{"formula": "β-SiC", "case": "-3% uniaxial strain along [001], other dimensions held", "xc": "GGA-PBEsol", "remark": "doubtful: the result may have an error that comes from the set-up or the analysis", "conduction-band effective mass [m₀]": 0.29, "experiment": "unstrained SiC (zincblende, F-43m): electron mass = 0.31 m_e"}
{"formula": "LiF", "sg": "Fm-3m", "case": "+1.5% uniaxial strain along [001]", "xc": "GGA-PBEsol", "remark": "doubtful", "conduction-band effective mass [m₀]": 0.88}